Computed values

DFT-LDA run on CoGa5 (space group I4/mcm, no. 140), neutral B_i, supercell of 24 atoms finished: mean density of states in a window of roughly ±0.4 eV centred on EF = 0.253 states/eV per atom
r²SCAN+rVV10 run on Hf2CrRh (space group P4/mmm), neutral Cr vacancy, 32-atom cell, from the pure elements finished: formation energy = 1.30 eV